Calculated properties

Compound & Space group & Case & Functional & Remark & Result \\
\hline
Sn2CaBaO6 & Fm-3m & - & PBE & - & bulk modulus K 141 GPa \\
MoSi2 & - & (001) slab, about 8 Å thick, with Al for the outermost Si & LDA & - & mean nearest-neighbour (NN) spacing 2.571 Å; geometric thickness (center to center of the outermost atoms) 6.508 Å; distance from a substituted site to the nearest host atom in the film 2.587 Å \\
(100) NiCoHfSi2 surface & I-4m2 & 3.7 Å film & RPBE & doubtful: it includes the strain energy of another functional's geometry & surface energy 2.12 J m-2 \\
Ta2AsP & Imm2 & Ta-site Hf (next to 2 As and 4 P), 5.56% Hf & PBE & - & a 3.386 Å; lattice parameter b 3.424 Å; lattice constant c 11.62 Å; average distance from the impurity site to the 6 nearest atoms 2.622 Å; relative change in mean atomic volume 0.671 % \\